Simulation summary

r2SCAN+rVV10 gives BaZnGeSe$_{4}$ (space group Ama2, no. 40) a volume of 28.5 Å³ per atom.